First-principles data

the electron-impact fragmentation of SbO(OH)2 gas into the positive ion SbO(OH)⁺ and the negative ion OH⁻ was studied in ωB97M-V//ωB97X-D3(BJ) (remark: not checked against measurements), where its thermochemical threshold energy at 0 K equals 9.92 eV.

Within B2GP-PLYP-D3(BJ)//ωB97X-D3(BJ), the gas-phase electron-impact dissociative ionization SiI + e⁻ → Si⁺ + I + 2e⁻ (remark: not checked against measurements) is found to have a thermochemical threshold energy at 0 K of 11.02 eV.